DFT (r2SCAN) predicts that Ba4MnZn3Ge4 (I-42m, No. 121) has a magnetization M of 0.4 μB/atom.
rVV10 predicts that NbMoSe2Te2 (P3m1, No. 156) (remark: without LO-TO splitting) has a highest Γ-point phonon frequency of 290 cm-1.